Relaxed structures from a DFT study of these cases:
- an N dangling bond (backed by two Si) with Se in place of the N near the interface of Si3N4 on the polar faces of Al0.25Ga0.75N
- an N dangling bond (backed by two Si) near the interface of Si3N4 on the polar faces of Al0.25Ga0.75N

They can include metastable forms and reference structures, such as a clean host or a free molecule. Learned potentials proposed many of the starting structures, and made any amorphous part.

A periodic cell (Al20Ga55H20N145SeSi50, charge +3, net moment 1 μB), relaxed in r2SCAN:
291
Lattice="11.4786 0 0 -0.4415 11.4701 0 -0.3003 -0.2072 23.7841" pbc="T T T"
N 10.248 1.233 0.475
N 0.059 6.642 0.526
N 9.192 4.408 0.677
N 3.857 2.707 0.839
N 6.114 5.02 0.759
N 2.147 8.896 0.833
N 10.589 9.694 0.818
N 4.305 11.066 0.775
N 1.671 0.419 0.924
N 7.03 1.976 0.936
N 0.804 3.549 0.85
N 3.131 5.808 0.941
N 8.337 7.361 0.926
N 5.275 8.045 0.905
N 7.53 10.44 1.003
Ga 8.852 2.524 1.272
Ga 10.164 7.868 1.342
Ga 6.531 0.191 1.431
Al 0.47 1.697 1.366
Ga 5.653 3.236 1.429
Ga 10.983 4.891 1.406
Ga 1.807 7.053 1.377
Al 0.871 10.193 1.418
Al 9.311 10.986 1.359
Ga 3.38 0.886 1.468
Ga 2.612 4.105 1.484
Ga 7.861 5.577 1.461
Al 4.795 6.284 1.453
Ga 7.025 8.632 1.525
Ga 3.918 9.308 1.511
N 8.809 2.513 3.244
N 0.389 1.762 3.269
N 10.984 4.847 3.31
N 10.129 7.848 3.292
N 0.888 10.082 3.321
N 9.263 10.946 3.25
N 6.548 0.203 3.356
N 3.513 0.955 3.395
N 5.689 3.314 3.356
N 2.607 4.061 3.414
N 7.844 5.547 3.371
N 4.846 6.327 3.366
N 1.759 7.108 3.364
N 6.972 8.623 3.432
N 3.918 9.318 3.424
Ga 1.704 0.443 3.942
Al 3.065 5.834 3.945
Ga 10.58 9.648 3.945
Ga 10.133 1.245 3.958
Ga 7.02 2.004 3.952
Ga 3.918 2.749 4.01
Ga 0.828 3.525 3.977
Ga 9.223 4.296 3.962
Al 6.11 5.062 3.985
Ga -0.012 6.612 3.999
Ga 8.355 7.351 3.978
Al 5.243 8.08 4.015
Al 2.156 8.855 4.003
Ga 7.486 10.43 3.978
Ga 4.359 11.137 4.047
N 1.709 0.459 5.901
N 10.115 1.231 5.897
N 7.004 1.953 5.903
N 3.913 2.749 5.939
N 0.793 3.544 5.924
N 9.267 4.296 5.9
N 6.12 5.038 5.861
N 3.014 5.844 5.859
N -0.015 6.557 5.943
N 8.35 7.359 5.909
N 5.21 8.126 5.891
N 2.178 8.849 5.9
N 10.554 9.651 5.887
N 7.438 10.456 5.919
N 4.386 11.126 5.987
Al 6.563 0.208 6.54
Ga 8.778 2.498 6.521
Ga 5.686 3.257 6.544
Ga 2.584 4.052 6.532
Al 10.997 4.802 6.526
Ga 7.888 5.558 6.499
Ga 4.79 6.32 6.524
Al 1.734 7.095 6.501
Ga 10.127 7.872 6.534
Ga 6.992 8.641 6.507
Al 3.908 9.359 6.527
Ga 9.228 10.916 6.546
Ga 3.469 0.959 6.572
Ga 0.402 1.738 6.568
Ga 0.848 10.142 6.559
N 6.546 0.21 8.438
N 10.998 4.787 8.421
N 7.835 5.55 8.432
N 1.734 7.091 8.39
N 6.953 8.622 8.448
N 3.93 9.325 8.416
N 3.432 0.996 8.532
N 0.427 1.697 8.537
N 8.767 2.498 8.458
N 5.642 3.278 8.499
N 2.62 4.001 8.494
N 4.835 6.311 8.483
N 10.114 7.907 8.473
N 0.856 10.19 8.53
N 9.221 10.914 8.493
Ga 9.205 4.308 9.027
Al 6.117 5.03 9.047
Ga -0.035 6.6 9.026
Ga 8.323 7.357 9.011
Al 5.23 8.088 9.027
Ga 10.096 1.232 9.113
Ga 6.993 1.989 9.091
Al 3.908 2.748 9.097
Ga 0.843 3.513 9.126
Ga 3.028 5.811 9.085
Ga 2.161 8.854 9.111
Ga 7.439 10.403 9.079
Ga 4.318 11.128 9.062
Al 1.726 0.451 9.174
Ga 10.566 9.689 9.183
N 6.13 4.999 10.947
N 8.342 7.378 10.922
N 5.209 8.08 10.919
N 3.909 2.755 11.011
N 9.193 4.306 10.952
N -0.02 6.639 10.951
N 7.435 10.404 11.042
N 4.265 11.041 11.007
N 1.694 0.454 11.11
N 10.073 1.293 11.06
N 7.041 1.97 11.067
N 0.818 3.494 11.137
N 2.968 5.83 11.052
N 2.177 8.797 11.083
N 10.558 9.751 11.205
Ga 10.959 4.866 11.518
Ga 4.791 6.269 11.539
Ga 6.471 0.153 11.578
Al 8.787 2.573 11.578
Ga 5.684 3.226 11.604
Ga 7.866 5.619 11.57
Ga 10.094 7.9 11.592
Ga 6.983 8.594 11.553
Al 3.924 9.261 11.596
Ga 3.487 0.952 11.705
Al 0.351 1.705 11.659
Ga 2.606 4.038 11.717
Al 1.663 7.065 11.665
Ga 9.134 11.019 11.745
Ga 0.934 10.11 11.851
H 0.227 1.547 13.243
H 3.79 1.144 13.296
N 6.093 -0.019 13.413
N 8.913 2.946 13.39
N 10.763 5.203 13.447
N 6.958 8.283 13.447
N 8.042 5.772 13.497
N 4.975 6.107 13.459
N 9.977 7.817 13.491
N 1.395 7.111 13.553
N 4.035 8.686 13.556
N 5.585 3.138 13.737
N 2.986 4.259 13.691
N 9.013 -0.004 13.803
N 1.536 9.806 13.815
H 6.57 3.367 13.926
H -0.051 4.533 13.859
Si 9.119 4.567 13.931
H 4.24 9.625 13.94
Si 8.377 7.416 13.997
Si 5.468 7.633 14.037
Si -0.237 6.836 14.107
Si 4.635 4.646 14.237
H 0.428 2.669 14.28
Si 2.363 8.335 14.309
Si 5.606 1.323 14.408
H 9.313 10.971 14.352
Si 6.955 11.169 14.478
Si 8.82 1.715 14.559
N 0.522 3.408 14.998
N 7.241 1.372 15.145
Si 0.852 10.591 15.098
Si 2.111 3.939 15.166
N 1.492 0.8 15.357
N 10.632 10.651 15.537
N 9.175 4.335 15.605
N 3.309 2.772 15.689
N 5.663 7.65 15.749
N 8.445 7.857 15.708
N 4.64 0.497 15.76
N 10.07 1.849 15.772
N 6.566 10.17 15.786
N -0.394 6.807 15.864
Si 10.582 3.471 16.026
N 4.736 4.821 15.96
N 2.779 8.043 16.006
Si -0.137 0.81 16.131
Si 2.988 1.173 16.1
H 9.03 5.145 16.193
N 1.942 5.277 16.264
Si 7.015 8.581 16.286
Si 9.789 7.599 16.738
Si 4.346 7.937 16.735
N 1.247 10.027 16.741
Si 4.53 3.337 16.828
Si 5.249 10.858 16.757
H 6.431 2.063 16.956
Si 3.449 5.399 17.049
Si 0.469 5.776 17.011
Si -0.4 10.205 17.155
Si 2.471 9.171 17.434
N 4.21 9.584 17.369
N 11.066 4.22 17.463
N 5.651 2.313 17.578
H 6.803 6.027 17.626
N 2.573 1.367 17.756
N 10.253 8.931 17.799
N -0.172 0.321 17.869
N 9.394 6.446 17.933
N 4.051 6.7 17.936
N 6.807 0.09 18.042
N 3.494 3.994 18.042
N 7.048 8.748 18.006
H 1.939 0.661 18.108
N 0.576 6.77 18.443
H 8.739 2.155 18.492
Si 7.916 5.985 18.588
Si 2.657 2.724 18.786
Si 7.321 10.335 18.765
Si 10.054 3.897 18.898
Si 5.848 1.208 19.001
N 9.626 2.219 18.987
N 8.34 4.43 19.158
Si 10.542 6.529 19.234
N 2.073 8.872 19.171
Si 10.333 0.695 19.28
N 8.919 10.688 19.391
Si 6.439 8.071 19.533
Si 10.045 9.306 19.493
Si 4.223 6.261 19.65
N 4.932 -0.112 19.828
N 1.309 3.052 19.822
Si 1.58 7.29 19.782
N 3.826 2.27 19.948
N 10.914 4.987 19.933
N 5.399 4.89 20.006
N 6.378 2.509 20.136
N 2.536 5.865 20.096
N 7.448 6.808 20.062
N 4.829 7.873 20.112
N 9.835 7.783 20.181
N 6.55 9.681 20.171
N 2.1 0.341 20.339
Si 7.103 4.105 20.271
N -0.098 9.914 20.437
Si 1.633 10.083 20.402
Si 1.117 4.681 20.454
Si 4.864 3.371 20.607
Si 4.636 9.64 20.633
Si 3.734 0.715 20.654
Si 1.123 1.631 20.906
N 10.981 0.988 21.008
H -0.452 10.715 20.974
Si 8.643 7.297 21.304
H 0.133 8.258 21.344
N 0.677 7.396 21.383
N 3.009 9.857 21.512
Si 6.998 9.793 21.82
Se 7.79 0.724 21.992
N 7.37 4.296 22.014
N 0.836 4.89 22.173
N 9.552 6.029 22.207
N 8.036 8.57 22.233
N 4.06 0.9 22.329
N 4.543 3.602 22.27
N 5.336 9.913 22.277
Si 9.924 1.437 22.412
N 1.698 2.324 22.389
N 10.219 3.149 22.408
H 5.479 6.116 22.371
Si -0.148 6.27 22.494
Si 8.988 4.43 22.693
Si 5.784 4.738 22.797
Si 3.937 10.755 22.812
Si 3.433 2.384 22.909
Si 0.459 3.428 22.919
H 1.916 8.666 23.595
H 10.271 9.483 23.579
H 7.972 7.319 23.698
H 4.989 7.916 23.669
H 7.216 10.225 23.779

A periodic cell (Al20Ga55H20N145SeSi50, charge +4), relaxed in r2SCAN:
291
Lattice="11.4786 0 0 -0.4415 11.4701 0 -0.3003 -0.2072 23.7841" pbc="T T T"
N 10.292 1.23 0.493
N 0.08 6.636 0.53
N 7.227 1.823 0.595
N 9.212 4.396 0.688
N 6.15 4.983 0.732
N 3.907 2.679 0.824
N 2.18 8.878 0.829
N 10.628 9.681 0.82
N 4.327 11.051 0.773
N 1.712 0.405 0.926
N 0.84 3.55 0.863
N 3.16 5.792 0.934
N 8.375 7.331 0.941
N 5.31 8.018 0.907
N 7.595 10.385 0.978
Ga 8.923 2.52 1.319
Ga 5.74 3.171 1.328
Ga 6.592 0.132 1.387
Al 0.519 1.693 1.368
Ga 11.01 4.888 1.415
Al 4.829 6.253 1.448
Ga 1.835 7.037 1.375
Ga 10.196 7.855 1.355
Al 0.91 10.176 1.423
Al 9.358 10.968 1.377
Ga 3.421 0.872 1.477
Ga 2.659 4.088 1.486
Ga 7.884 5.555 1.468
Ga 7.062 8.595 1.531
Ga 3.951 9.283 1.51
N 8.841 2.5 3.249
N 6.589 0.192 3.304
N 0.426 1.75 3.268
N 5.756 3.267 3.268
N 11.015 4.835 3.316
N 10.159 7.839 3.299
N 0.921 10.072 3.323
N 9.299 10.938 3.256
N 3.547 0.939 3.395
N 2.65 4.046 3.41
N 7.875 5.532 3.373
N 4.879 6.301 3.357
N 1.791 7.093 3.359
N 7.002 8.608 3.433
N 3.952 9.301 3.42
Ga 7.057 1.978 3.946
Al 3.097 5.821 3.947
Ga 1.739 0.432 3.95
Ga 10.174 1.233 3.967
Ga 3.971 2.733 3.984
Ga 0.865 3.514 3.978
Ga 9.255 4.288 3.97
Al 6.144 5.029 3.96
Ga 0.019 6.601 4.004
Ga 8.384 7.337 3.982
Al 5.274 8.059 4.013
Al 2.188 8.842 4.003
Ga 10.614 9.636 3.954
Ga 7.519 10.416 3.972
Ga 4.4 11.121 4.032
N 6.143 5.017 5.839
N 1.736 0.454 5.904
N 10.142 1.226 5.899
N 7.029 1.941 5.89
N 3.946 2.742 5.917
N 0.821 3.537 5.922
N 9.292 4.288 5.903
N 3.038 5.837 5.855
N 0.009 6.551 5.944
N 8.374 7.35 5.909
N 5.234 8.114 5.885
N 2.202 8.842 5.898
N 10.58 9.645 5.891
N 7.462 10.45 5.91
N 4.417 11.118 5.973
Al 6.588 0.199 6.537
Ga 8.803 2.491 6.522
Ga 5.711 3.246 6.541
Ga 2.614 4.043 6.526
Al 11.023 4.795 6.528
Ga 7.907 5.548 6.494
Ga 4.816 6.306 6.516
Al 1.758 7.089 6.502
Ga 10.15 7.865 6.537
Ga 7.014 8.634 6.502
Al 3.933 9.352 6.52
Ga 9.252 10.91 6.545
Ga 3.499 0.956 6.562
Ga 0.429 1.734 6.573
Ga 0.873 10.137 6.563
N 6.563 0.21 8.435
N 11.016 4.786 8.422
N 7.849 5.549 8.427
N 1.749 7.092 8.389
N 6.968 8.623 8.442
N 3.945 9.326 8.411
N 3.451 1 8.528
N 0.444 1.698 8.541
N 8.781 2.497 8.457
N 5.658 3.277 8.493
N 2.638 4.001 8.488
N 4.852 6.31 8.474
N 10.129 7.907 8.475
N 0.873 10.192 8.534
N 9.238 10.914 8.492
Ga 9.221 4.309 9.024
Al 6.131 5.029 9.042
Ga -0.02 6.6 9.025
Ga 8.335 7.358 9.005
Al 5.245 8.087 9.021
Ga 10.111 1.233 9.113
Ga 7.006 1.991 9.091
Al 3.923 2.755 9.098
Ga 0.862 3.516 9.131
Ga 3.044 5.812 9.081
Ga 2.175 8.854 9.11
Ga 7.456 10.401 9.073
Ga 4.335 11.128 9.051
Al 1.743 0.454 9.172
Ga 10.58 9.69 9.181
N 6.138 5.005 10.94
N 8.346 7.387 10.919
N 5.215 8.087 10.914
N 3.915 2.769 11.017
N 9.198 4.314 10.952
N 2.975 5.842 11.043
N -0.017 6.645 10.952
N 7.445 10.406 11.035
N 4.271 11.048 11.004
N 1.712 0.466 11.121
N 10.081 1.3 11.062
N 7.046 1.976 11.066
N 0.824 3.502 11.14
N 2.181 8.807 11.084
N 10.565 9.759 11.209
Ga 10.965 4.872 11.518
Ga 4.796 6.274 11.533
Ga 6.486 0.158 11.56
Al 8.791 2.58 11.576
Ga 5.692 3.238 11.62
Ga 7.869 5.627 11.553
Ga 10.097 7.908 11.585
Ga 6.985 8.601 11.55
Al 3.928 9.264 11.591
Ga 3.508 0.971 11.669
Al 0.358 1.716 11.662
Al 1.667 7.072 11.661
Ga 9.137 11.028 11.743
Ga 2.604 4.061 11.75
Ga 0.939 10.119 11.848
H 0.227 1.529 13.245
H 3.924 1.194 13.323
N 6.079 -0.035 13.39
N 8.9 2.959 13.388
N 10.754 5.216 13.45
N 8.044 5.798 13.486
N 4.996 6.109 13.453
N 1.37 7.143 13.547
N 9.955 7.819 13.489
N 6.942 8.304 13.451
N 4.02 8.693 13.556
N 5.553 3.156 13.72
N 2.942 4.298 13.676
N 8.982 0.008 13.807
N 1.514 9.825 13.824
H -0.064 4.541 13.865
Si 9.111 4.576 13.929
H 4.228 9.629 13.947
H 6.528 3.369 13.962
Si 8.353 7.443 14.007
Si 5.456 7.641 14.038
Si -0.249 6.843 14.115
Si 4.573 4.648 14.217
Si 5.476 1.307 14.344
H 0.393 2.659 14.285
Si 2.344 8.352 14.301
H 9.281 10.985 14.357
Si 6.92 11.178 14.478
Si 8.776 1.726 14.552
N 0.493 3.399 14.998
N 7.172 1.377 15.095
Si 2.096 3.933 15.13
Si 0.808 10.593 15.11
N 1.446 0.798 15.377
N 10.587 10.652 15.55
N 9.151 4.35 15.602
N 4.579 0.455 15.738
N 3.279 2.755 15.694
N 8.419 7.88 15.716
N 10.018 1.855 15.782
N 5.642 7.66 15.755
N 6.526 10.185 15.79
N 4.682 4.825 15.947
N -0.422 6.823 15.871
Si 10.555 3.474 16.024
N 2.754 8.053 16.001
Si -0.188 0.815 16.139
Si 2.951 1.169 16.112
H 9.004 5.157 16.193
N 1.903 5.278 16.25
Si 6.984 8.601 16.296
Si 9.76 7.61 16.749
Si 4.318 7.927 16.739
N 1.2 10.018 16.749
Si 4.483 3.341 16.818
Si 5.204 10.871 16.756
H 6.347 2.03 16.909
Si 3.404 5.392 17.044
Si 0.44 5.778 17.011
Si -0.444 10.212 17.17
Si 2.432 9.174 17.444
N 4.169 9.58 17.366
N 5.594 2.307 17.548
N 11.033 4.224 17.466
H 6.774 6.047 17.623
N 2.52 1.355 17.767
N 10.202 8.947 17.819
N -0.222 0.326 17.885
N 9.365 6.459 17.943
N 4.011 6.697 17.933
N 3.446 3.998 18.044
N 7.009 8.778 18.018
N 6.747 0.101 18.055
H 1.835 0.683 18.095
N 0.547 6.781 18.445
H 8.722 2.167 18.473
Si 7.883 5.99 18.59
Si 2.627 2.723 18.787
Si 7.27 10.362 18.783
Si 10.026 3.908 18.9
Si 5.785 1.251 18.999
N 9.586 2.23 19.01
N 8.318 4.438 19.15
Si 10.516 6.541 19.241
N 2.036 8.884 19.178
Si 10.284 0.705 19.301
N 8.86 10.712 19.432
Si 6.407 8.084 19.529
Si 9.988 9.32 19.509
Si 4.204 6.241 19.645
N 4.869 -0.143 19.823
N 1.287 3.047 19.844
Si 1.558 7.294 19.783
N 3.832 2.245 19.915
N 10.895 4.995 19.937
N 5.38 4.886 20
N 2.511 5.869 20.092
N 7.418 6.824 20.059
N 4.795 7.879 20.099
N 6.377 2.481 20.153
N 9.802 7.793 20.198
N 6.516 9.701 20.201
Si 7.091 4.062 20.256
N 2.038 0.349 20.36
N -0.158 9.929 20.449
Si 1.569 10.09 20.409
Si 1.103 4.686 20.454
Si 3.685 0.706 20.643
Si 4.871 3.351 20.582
Si 4.544 9.635 20.608
Si 1.065 1.637 20.934
H -0.51 10.727 20.995
N 10.893 0.997 21.059
Si 8.615 7.27 21.303
H 0.101 8.262 21.34
N 0.657 7.408 21.38
N 2.934 9.843 21.521
Si 6.837 9.621 21.861
N 7.374 4.334 21.998
N 0.847 4.907 22.174
N 9.551 6.041 22.219
N 4.035 0.88 22.319
N 4.544 3.586 22.254
N 7.957 8.506 22.271
N 5.235 9.85 22.29
N 1.69 2.324 22.402
N 10.244 3.191 22.439
H 5.443 6.122 22.377
Se 7.448 1.177 22.465
Si 9.877 1.506 22.499
Si -0.145 6.279 22.498
Si 8.988 4.447 22.701
Si 5.783 4.741 22.763
Si 3.86 10.733 22.816
Si 3.434 2.376 22.895
Si 0.48 3.452 22.934
H 1.942 8.645 23.591
H 10.328 9.477 23.58
H 8.004 7.278 23.715
H 5.012 7.884 23.671
H 7.396 10.119 23.755

A periodic cell (Al20Ga55H20N145SeSi50, charge +4), relaxed in r2SCAN:
291
Lattice="11.4786 0 0 -0.4415 11.4701 0 -0.3003 -0.2072 23.7841" pbc="T T T"
N 10.238 1.229 0.464
N 0.057 6.642 0.527
N 9.19 4.406 0.679
N 3.863 2.703 0.838
N 6.113 5.011 0.752
N 2.147 8.894 0.831
N 10.59 9.692 0.816
N 4.302 11.065 0.778
N 1.669 0.423 0.947
N 7.044 1.949 0.859
N 0.802 3.55 0.853
N 8.334 7.359 0.927
N 5.274 8.041 0.903
N 3.124 5.805 0.964
N 7.529 10.435 1.002
Ga 8.817 2.521 1.282
Ga 10.16 7.866 1.343
Ga 6.542 0.209 1.431
Al 0.455 1.707 1.367
Ga 5.691 3.201 1.405
Ga 10.975 4.889 1.409
Ga 1.796 7.058 1.382
Al 0.868 10.181 1.42
Al 9.308 10.98 1.359
Ga 3.394 0.888 1.473
Ga 2.614 4.088 1.487
Ga 7.858 5.573 1.459
Al 4.807 6.278 1.451
Ga 7.022 8.628 1.53
Ga 3.921 9.307 1.512
N 9.264 10.947 3.249
N 0.39 1.761 3.268
N 8.815 2.515 3.252
N 5.696 3.308 3.344
N 10.986 4.848 3.312
N 10.13 7.849 3.292
N 0.889 10.085 3.32
N 6.55 0.2 3.359
N 3.512 0.954 3.397
N 2.61 4.062 3.414
N 7.845 5.547 3.369
N 4.846 6.325 3.362
N 1.761 7.109 3.363
N 6.973 8.621 3.435
N 3.919 9.318 3.424
Ga 1.705 0.445 3.949
Ga 7.024 2.002 3.949
Al 3.068 5.836 3.948
Ga 10.579 9.649 3.946
Ga 10.133 1.245 3.961
Ga 3.928 2.75 4.003
Ga 0.828 3.526 3.978
Ga 9.224 4.297 3.964
Al 6.113 5.058 3.978
Ga -0.013 6.612 4
Ga 8.356 7.349 3.977
Al 5.244 8.08 4.015
Al 2.16 8.858 4.004
Ga 7.487 10.429 3.979
Ga 4.364 11.135 4.047
N 1.712 0.463 5.905
N 10.119 1.234 5.899
N 7.007 1.956 5.903
N 3.916 2.753 5.935
N 0.796 3.546 5.923
N 9.27 4.3 5.902
N 6.121 5.039 5.857
N 3.016 5.848 5.858
N -0.012 6.561 5.942
N 8.353 7.362 5.908
N 5.211 8.129 5.889
N 2.18 8.854 5.9
N 10.558 9.655 5.887
N 7.442 10.458 5.919
N 4.388 11.13 5.988
Al 6.566 0.211 6.537
Ga 8.781 2.502 6.52
Ga 5.69 3.26 6.541
Ga 2.587 4.056 6.531
Al 11 4.805 6.526
Ga 7.891 5.561 6.496
Ga 4.793 6.322 6.521
Al 1.736 7.099 6.5
Ga 10.129 7.875 6.532
Ga 6.995 8.643 6.503
Al 3.91 9.363 6.525
Ga 9.232 10.919 6.544
Ga 3.472 0.964 6.571
Ga 0.405 1.743 6.571
Ga 0.85 10.146 6.561
N 6.549 0.216 8.439
N 11.004 4.792 8.421
N 7.839 5.556 8.43
N 1.736 7.098 8.388
N 6.956 8.627 8.444
N 3.932 9.332 8.416
N 3.436 1.006 8.536
N 0.431 1.704 8.541
N 8.77 2.504 8.459
N 5.643 3.284 8.497
N 2.623 4.009 8.493
N 4.838 6.318 8.479
N 10.117 7.914 8.473
N 0.86 10.198 8.534
N 9.227 10.921 8.493
Ga 9.21 4.314 9.023
Al 6.119 5.036 9.04
Ga -0.031 6.606 9.022
Ga 8.325 7.364 9.005
Al 5.234 8.094 9.022
Ga 10.1 1.239 9.111
Ga 6.995 1.998 9.086
Al 3.911 2.761 9.1
Ga 0.849 3.521 9.131
Ga 3.031 5.819 9.082
Ga 2.163 8.86 9.109
Ga 7.445 10.406 9.07
Ga 4.322 11.134 9.053
Al 1.73 0.46 9.174
Ga 10.569 9.695 9.179
N 6.136 5.007 10.94
N -0.018 6.646 10.95
N 8.345 7.388 10.919
N 5.213 8.09 10.916
N 3.911 2.771 11.019
N 9.196 4.316 10.951
N 2.973 5.844 11.045
N 7.444 10.409 11.033
N 4.268 11.051 11.009
N 1.708 0.467 11.125
N 10.078 1.301 11.061
N 7.044 1.978 11.064
N 0.822 3.503 11.142
N 2.179 8.808 11.083
N 10.563 9.76 11.209
Ga 10.964 4.873 11.514
Ga 4.795 6.277 11.53
Ga 6.985 8.603 11.548
Ga 6.485 0.16 11.554
Al 8.789 2.581 11.571
Ga 5.69 3.239 11.613
Ga 7.868 5.627 11.552
Ga 10.098 7.907 11.58
Al 3.926 9.266 11.591
Ga 3.505 0.973 11.673
Al 0.354 1.718 11.663
Al 1.667 7.073 11.659
Ga 9.136 11.029 11.739
Ga 2.603 4.063 11.75
Ga 0.939 10.119 11.847
H 0.223 1.531 13.247
H 3.935 1.192 13.325
N 6.097 -0.03 13.389
N 8.91 2.955 13.384
N 10.764 5.209 13.448
N 5.008 6.107 13.449
N 6.955 8.301 13.448
N 8.053 5.793 13.486
N 1.383 7.135 13.547
N 9.968 7.809 13.485
N 4.033 8.688 13.556
N 5.569 3.152 13.722
N 2.958 4.294 13.678
N 8.999 0.001 13.802
N 1.532 9.816 13.818
H -0.053 4.534 13.858
Si 9.122 4.571 13.928
H 4.236 9.623 13.949
H 6.545 3.367 13.953
Si 8.366 7.439 14.004
Si 5.469 7.638 14.035
Si -0.236 6.835 14.113
Si 4.591 4.645 14.213
Si 5.499 1.309 14.346
H 0.412 2.662 14.281
Si 2.36 8.344 14.303
H 9.301 10.978 14.348
Si 8.798 1.72 14.546
Si 6.939 11.171 14.474
N 0.513 3.399 14.999
N 7.194 1.371 15.092
Si 2.114 3.933 15.133
Si 0.835 10.589 15.104
N 1.474 0.796 15.368
N 10.614 10.648 15.539
N 9.166 4.344 15.601
N 4.605 0.462 15.742
N 3.299 2.759 15.701
N 5.66 7.651 15.75
N 8.44 7.872 15.711
N 10.04 1.849 15.773
N 6.544 10.173 15.78
N 4.708 4.824 15.942
N -0.402 6.814 15.868
Si 10.572 3.469 16.024
N 2.774 8.043 16.001
Si -0.163 0.811 16.127
Si 2.977 1.166 16.107
H 9.017 5.149 16.194
N 1.927 5.27 16.259
Si 7.004 8.589 16.29
Si 9.78 7.602 16.746
Si 4.34 7.926 16.738
N 1.23 10.017 16.744
Si 4.52 3.339 16.814
Si 5.227 10.863 16.751
H 6.397 2.043 16.921
Si 3.433 5.393 17.042
Si 0.461 5.771 17.011
Si -0.416 10.208 17.16
Si 2.458 9.169 17.443
N 4.194 9.577 17.362
N 11.051 4.22 17.464
N 5.634 2.312 17.553
H 6.797 6.032 17.633
N 2.55 1.354 17.763
N 10.236 8.939 17.809
N -0.187 0.325 17.869
N 9.387 6.451 17.94
N 4.038 6.694 17.934
N 6.781 0.096 18.035
N 3.489 3.995 18.042
N 7.037 8.76 18.008
H 1.866 0.682 18.093
N 0.57 6.771 18.444
H 8.736 2.159 18.485
Si 7.908 5.987 18.598
Si 2.663 2.72 18.784
Si 7.301 10.349 18.763
Si 10.046 3.901 18.9
Si 5.816 1.231 18.992
N 9.614 2.223 18.996
N 8.341 4.435 19.163
Si 10.538 6.533 19.239
N 2.063 8.871 19.174
Si 10.324 0.702 19.285
N 8.901 10.703 19.402
Si 6.436 8.08 19.538
Si 10.03 9.313 19.504
Si 4.227 6.252 19.648
N 4.919 -0.131 19.821
N 1.328 3.051 19.837
Si 1.578 7.288 19.785
N 3.86 2.245 19.913
N 10.923 4.988 19.933
N 5.406 4.88 20
N 6.394 2.485 20.144
N 2.536 5.865 20.097
N 7.446 6.821 20.066
N 4.825 7.875 20.106
N 9.831 7.786 20.188
N 6.545 9.695 20.176
N 2.09 0.341 20.342
Si 7.107 4.075 20.267
N -0.11 9.919 20.441
Si 1.623 10.083 20.408
Si 1.13 4.682 20.459
Si 3.73 0.703 20.649
Si 4.879 3.354 20.603
Si 4.623 9.641 20.632
Si 1.116 1.63 20.913
N 10.968 0.991 21.011
H -0.461 10.722 20.98
Si 8.637 7.299 21.312
H 0.128 8.257 21.345
N 0.672 7.395 21.381
N 2.996 9.854 21.517
Si 6.984 9.787 21.826
Se 7.727 0.793 22.039
N 7.369 4.292 22.011
N 0.841 4.891 22.177
N 9.551 6.029 22.206
N 8.034 8.577 22.237
N 4.054 0.896 22.324
N 4.53 3.601 22.26
N 5.325 9.908 22.281
Si 9.92 1.449 22.422
N 1.691 2.315 22.4
N 10.222 3.157 22.409
H 5.472 6.109 22.365
Si -0.151 6.27 22.497
Si 8.982 4.43 22.698
Si 5.782 4.731 22.789
Si 3.929 10.754 22.817
Si 3.435 2.381 22.909
Si 0.457 3.43 22.922
H 1.918 8.662 23.593
H 10.269 9.478 23.576
H 7.967 7.314 23.7
H 4.99 7.914 23.667
H 7.218 10.184 23.778
